Task: estimate the r2SCAN result for a hydrogen interstitial defect in monoclinic ZrHfO4 (Pc) (polar o-phase, (001) planes stacked Hf/Zr/Hf/Zr, q = +1) (remark: such values missed their lab check, which had only other elements).
Answer: initial-state Zr 3d core-level shift ΔE_B with respect to the perfect crystal for the atom at 2.4 Å from the defect centre 0.18 eV, initial-state Zr 3d core-level shift ΔE_B with respect to the perfect crystal for the atom at 2.9 Å from the defect centre 0.14 eV and initial-state Zr 3d core-level shift ΔE_B with respect to the perfect crystal for the atom at 4.3 Å from the defect centre 0.18 eV

Q: What does r2SCAN give for substitutional germanium on the zirconium site in monoclinic ZrO2 (P21/c) (in the q = -2 charge state) (remark: such values missed their lab check, which had only other elements)?
A: The initial-state Zr 3d core-level shift ΔE_B with respect to the perfect crystal for the atom at 3.1 Å from the defect centre is -0.34 eV, the initial-state Zr 3d core-level binding-energy shift relative to the perfect crystal, averaged over 2 atoms 3.4 Å from the defect center is -0.41 eV, the initial-state Zr 3d core-level binding-energy shift relative to the perfect crystal, averaged over 2 atoms 3.6 Å from the defect center is -0.42 eV, the initial-state Zr 3d core-level shift ΔE_B with respect to the perfect crystal for the atom at 3.8 Å from the defect centre is -0.44 eV and the initial-state Zr 3d core-level shift ΔE_B with respect to the perfect crystal for the atom at 4.1 Å from the defect centre is -0.44 eV.